Simulation summary

CCSD(T)//ωB97X-D3(BJ) gives electron attachment to an isolated H<sub>3</sub>PO<sub>4</sub> molecule with dissociation into neutral PO(OH)<sub>2</sub> and the OH⁻ anion (parent molecule: phosphoric acid) (remark: not checked against measurements) a thermochemical threshold E<sub>th</sub>(0 K) of 3.43 eV. scalar-relativistic r²SCAN gives a free pair of neutral nickel and rhodium atoms (lowest electronic state found, classical scattering by the repulsive part of the potential, Rh striking Ni at rest, by laboratory energy) (remark: not checked against measurements) a nuclear stopping cross section at 275 eV of 488 eV Å², a nuclear stopping cross section at 826 eV of 937 eV Å², a nuclear stopping cross section at 2753 eV of 1770 eV Å² and a nuclear stopping cross section at 8260 eV of 2900 eV Å². r²SCAN+rVV10 gives ruthenium cluster (n = 6) on a bare MgO(100) substrate (unreacted with the surface) (remark: this method missed its lab check; the flat form isn't level) an energy of the heaped or upright form less the flat-lying form of -2.42 eV. HSE06 gives a near-interfacial O_i defect in a heterostructure of a-Al<sub>2</sub>O<sub>3</sub> on bixbyite In<sub>2</sub>O<sub>3</sub>(001) (1.9 Å into the amorphous Al2O3 from interface 2, bonded to 2 Al + 1 In at charge +2, bonded to 4 Al at charge -2) (remark: one site in one model; the defect moves or rebonds away from this site; its depth differs with its charge; this method missed its lab check) an effective correlation energy U for defect charge q = 0 of 1.49 eV and an effective correlation energy U for defect charge q = -1 of -0.23 eV. r²SCAN predicts that a Zn atom (bonded to 4 O; 3.99 Å from the defect) at an O vacancy (charge +2; the missing O was bonded to 2 In and 1 Ga; nearest metals In at 2.1 Å, In at 2.3 Å, Ga at 2.7 Å, Ga at 3.3 Å and Ga at 3.9 Å) in low-density a-InGaZnO<sub>4</sub> (ρ = 4.75 g/cm³) (remark: such values missed their lab check; a learned potential made the glass) has a nuclear quadrupole coupling constant C_Q of ⁶⁷Zn of 22.5 MHz and a quadrupolar asymmetry parameter η<sub>Q</sub> of 0.64. one-shot HSE06 on r²SCAN+rVV10 orbitals and geometries gives an unsupported 4-cation-layer (111) slab cleaved from ferroelectric o-Hf<sub>0.5</sub>Zr<sub>0.5</sub>O<sub>2</sub> (Pca21) (polar axis c, Hf and Zr in alternate planes, with 4 H2O taken up on each face and 1 × (H⁺ taken off on the positive face and H⁺ added on the negative face) per 45 Å² cell) (remark: not checked against measurements; some molecules are loosely bound and turn easily; sensitive to the arrangement of H; the k-mesh can miss a band edge) an electron affinity (EA) based on the bulk conduction band edge, on the face with positive polarisation charge of 0.90 eV and a χ (bulk CBM, P⁻ surface) of 0.29 eV. PBE0-D3(BJ)//ωB97X-D3(BJ) predicts that O⁺ fragment ion production via e⁻ + IrO<sub>2</sub>Br<sub>2</sub> → IrOBr<sub>2</sub> + O⁺ + 2e⁻ in the gas phase (remark: not checked against measurements) has a thermochemical threshold E<sub>th</sub>(0 K) of 17.03 eV. r²SCAN gives As substituting for Si at the Σ13 (510)[001] symmetric tilt grain boundary in diamond-cubic Si (substituting for Si 1.7 Å from the boundary plane, charge +1, one solute atom per 1.51 nm²) (remark: not checked against measurements; no finite-size charge correction) a segregation energy relative to a substitutional site in bulk Si (negative = favorable segregation) of -0.07 eV.